Simulation summary

compound	space group	case	method	result
orthorhombic Ag9InSnBi	Amm2	uniaxially strained by -0.75% along [100]	PBE	average DOS within approximately ±0.4 eV of the Fermi level 0.276 states/eV per atom
monoclinic WHfS2Se2	Pm	-	LDA	average DOS within approximately ±0.4 eV of the Fermi level 0.540 states/eV per atom
FeTaSe2Te2	P-6m2	-	rVV10	net magnetization 0.29 Bohr magnetons per atom
monoclinic ordered Si0.5Sn0.5	Pm	-	PBEsol	calculated VBM–CBM gap 0.00 eV
rhombohedral ordered PbS0.5Se0.5	R-3m	-	r2SCAN	polycrystalline shear wave velocity 1.986 km s⁻¹; Θ_D (elastic) 216.4 K
tetragonal Ba2PbSnO6	P4/mmm	uniaxially strained by -0.5% along [110]	PBEsol	energy difference ΔE with respect to the unstrained lattice 0.319 meV atom⁻¹; uniaxial stress (tension positive) -1.147 GPa
cubic GeSnO3	Pm-3m	-	SevenNet-l3i5 (machine-learned potential)	longitudinal wave velocity of the polycrystalline aggregate 6.551 km s⁻¹; polycrystalline shear wave velocity 3.283 km s⁻¹; Θ_D (elastic) 464.8 K
SnSb2Se2Te2	R-3m	-	PBEsol	formation energy per atom -0.14 eV/atom